Task: estimate the DFT-r2SCAN result for an In atom (bonded to 6 O at 2.12 to 2.28 Å) in InGaZnO$_4$ with an amorphous structure (defect-free, quenched sample 5) (remark: such values missed their lab check, which had only other elements; a learned potential made the glass).
Answer: nuclear quadrupole interaction constant C_Q(¹¹⁵In) 145 MHz and asymmetry η$_Q$ of the quadrupole coupling tensor 0.17